First-principles data

1. bare RuAl(110) surface, surface Ru atom (bonded to 6 Al and 4 Ru, and to Cl of the adsorbate; level with the adsorbate-free surface's top heavy atom; one of 4 alike) beside intact adsorbed TiCl4, 1.00 nm⁻² coverage: PBEsol ΔSCF on r²SCAN+rVV10 geometries (remark: its lab check passed, but had no case like this; partly dissociated, with a bond stretched by over 18%; at best metastable, as a reacted form is lower) core-level Ru 3d5/2 binding-energy shift (relative to the substrate's own line) -0.04 eV